zinc blende polymorph of AlN with an anion-site As fraction of 2.08%, no external stress, supercell composition Al<sub>48</sub>N<sub>47</sub>As | LDA (remark: not checked against measurements) | energy relative to the wurtzite phase 42.1 meV per formula unit
rock salt ZnO with S on 2.08% of the anion sites, no external stress, supercell composition Zn<sub>48</sub>O<sub>47</sub>S | HSE06 on r²SCAN+rVV10 geometries (remark: the same calculation in r2SCAN+rVV10 missed its lab check) | energy relative to the wurtzite phase 283.3 meV per formula unit
layered hexagonal (held flat) Al0.67Sc0.33N with Si on 8.33% of the cation sites and C on 8.33% of the anion sites, stress-free, one quasi-random Al28Sc16Si4C4N44 cell | r²SCAN+rVV10 (remark: not checked against measurements) | energy relative to the wurtzite phase 141.1 meV per formula unit
layered hexagonal GaN alloyed with Be and Si (16.7% and 16.7% of the cation sublattice, respectively), flat layers imposed, fully relaxed, single Ga<sub>32</sub>Be<sub>8</sub>Si<sub>8</sub>N<sub>48</sub> SQS | PBEsol (remark: not checked against measurements) | energy relative to the wurtzite phase 459.4 meV per formula unit
zinc blende GaN with Be on 4.17% of the cation sites and Si on 4.17% of the cation sites, stress-free, one quasi-random Ga44Be2Si2N48 cell | PBEsol (remark: not checked against measurements) | energy relative to the wurtzite phase 15.2 meV per formula unit
Mg-substituted BeO in the zinc blende structure, with a Mg cation site fraction of 25%, fully relaxed, single Be<sub>36</sub>Mg<sub>12</sub>O<sub>48</sub> SQS | r²SCAN+rVV10 (remark: not checked against measurements) | energy relative to the wurtzite phase 51.9 meV per formula unit
layered hexagonal phase of ZnO with yttrium on 12.5% of the cation sites and a compensating cation-vacancy concentration of 6.25% of those sites, constrained to stay flat, fully relaxed, single Zn<sub>39</sub>Y<sub>6</sub>O<sub>48</sub> SQS | LDA (remark: not checked against measurements) | energy relative to the wurtzite phase 121.6 meV per formula unit
zinc blende GaN with Mg on 8.33% of the cation sites and Sn on 8.33% of the cation sites, stress-free, one quasi-random Ga40Mg4Sn4N48 cell | LDA (remark: not checked against measurements) | energy relative to the wurtzite phase 2.8 meV per formula unit
sodium and aluminum co-doped ZnO, rocksalt phase, at 8.33% and 8.33% of the cation sites, respectively, fully relaxed, single Zn<sub>40</sub>Na<sub>4</sub>Al<sub>4</sub>O<sub>48</sub> SQS | LDA (remark: the same calculation in r2SCAN+rVV10 missed its lab check) | energy relative to the wurtzite phase 100.9 meV per formula unit
zincblende AlN containing substitutional Zn (4.17 at.%, cation basis) and O (4.17 at.%, anion basis), fully relaxed, single Al<sub>46</sub>Zn<sub>2</sub>N<sub>46</sub>O<sub>2</sub> SQS | PBEsol (remark: not checked against measurements) | energy relative to the wurtzite phase 40.2 meV per formula unit
lithium and aluminum co-doped ZnO, rocksalt phase, at 25% and 25% of the cation sites, respectively, fully relaxed, single Zn<sub>24</sub>Li<sub>12</sub>Al<sub>12</sub>O<sub>48</sub> SQS | r2SCAN (remark: the same calculation in r2SCAN+rVV10 missed its lab check) | energy relative to the wurtzite phase 15.7 meV per formula unit
Be/Hf co-doped zinc-blende GaN (12.5% Be and 12.5% Hf, as fractions of cation sites), fully relaxed, single Ga<sub>36</sub>Be<sub>6</sub>Hf<sub>6</sub>N<sub>48</sub> SQS | HSE06 on r²SCAN+rVV10 geometries (remark: not checked against measurements) | energy relative to the wurtzite phase 11.5 meV per formula unit